r²SCAN run on hexagonal WC [P-6m2], Nb substituting for W, 1 in 18 finished: substitution energy = 0.0 eV